Simulation summary

Crystal & Symmetry & Theory & Effective mass of electrons [m0] \\
\hline
tetrachlorostannane & P2/c & PBE+D3(BJ) & 0.76 \\